Computed values

[r²SCAN ΔSCF on r²SCAN+rVV10 geometries] a-InGaZnO4 with OH coverage of 6.9 nm⁻², Ga atom (in CH3Ga; bonded to C, and to 3 O of the surface) of the adsorbed product of the step O-H* + O-GaMe2* → (O)2GaMe* + CH4 (earlier: GaMe3 binds at O-H and loses Me as CH4), coverage 0.86 × 10¹⁴ cm⁻² (remark: not checked against measurements; one small patch, and a learned potential made the glass; the surface is metastable, as it has a lower form; the product may have lower forms): Ga 2p3/2 BE shift vs. Ga with 3 C neighbors in gaseous Me3Ga = -0.93 eV, initial-state contribution to the Ga 2p3/2 core-level binding-energy shift relative to Ga bonded to 3 C in gaseous GaMe3 = -0.06 eV